tetragonal intermetallic MoMn2Al5 [I4/mmm] / SevenNet-l3i5 (machine-learned potential) / K0 142 GPa
trigonal potassium zinc indium chloride (KZnInCl6) [P312] / optPBE-vdW / K0 22 GPa
B2 RuV / DFT (r2SCAN) / K0 273 GPa
rhombohedral intermetallic RuNi3Co3Al [R3m] / SevenNet-0 (machine-learned potential) / K0 174 GPa
tetragonal intermetallic Ag5Pt2 [I4/mmm], lattice fixed to that of Ag5Cu2 / MACE-MPA-0 (machine-learned potential) / K0 153 GPa
tetragonal ordered TaIr6Al0.5Ga0.5 [I4/mmm] / PET-OMat-S (machine-learned potential) / K0 288 GPa
rhombohedral intermetallic FeCoNi5 [R3m] / EAM (force field) / K0 168 GPa
tetragonal strontium palladium hydride (Sr2PdH4) [I4/mmm] / DFT (r2SCAN) / K0 41 GPa
monoclinic Al2Ga3N2As3 [Cm] / SevenNet-0 (machine-learned potential) / K0 70 GPa
Ag7In [Fm-3m] / DFT (r2SCAN) / K0 99 GPa
orthorhombic intermetallic PtRuNi2Al4 [Amm2] / MACE-MPA-0 (machine-learned potential) / K0 183 GPa
trigonal Al6P3AsSb2 [P3m1], lattice fixed to that of Ga6P3AsSb2 / DFT (PBEsol) / K0 74 GPa
NiAl2Cu3 [Pmmm] / DFT (r2SCAN) / K0 159 GPa
cubic intermetallic MgTiIrAl [F-43m] / DFT-LDA / K0 169 GPa
orthorhombic magnesium chromium manganese boride (MgCrMn2B4) [Pmmm] / DFT (PBEsol) / K0 197 GPa
tetragonal strontium zirconium nitride (Sr2Zr2N5) [P4/mmm] / SG4 / K0 116 GPa